Calculated properties

Task: estimate the r²SCAN result for an O atom (bonded to 2 In and 2 Zn; 3.47 Å from the defect) at an O vacancy (charge +2; the missing O was bonded to 2 Ga and 1 Zn; nearest metals Ga at 1.9 Å, Zn at 1.9 Å, Ga at 2.0 Å, Zn at 3.2 Å and Zn at 3.3 Å) in amorphous InGaZnO4 (cooled at 3 K/ps) (remark: not checked against measurements; a learned potential made the glass; without the cell's charged background, about 0.2 eV higher per unit of positive charge; with the core hole its sign may differ).
Answer: initial-state O 1s binding-energy shift (relative to its element's mean in the defect-free film) 0.33 eV and initial-state O 1s binding-energy shift (relative to the same atom without the defect) 0.12 eV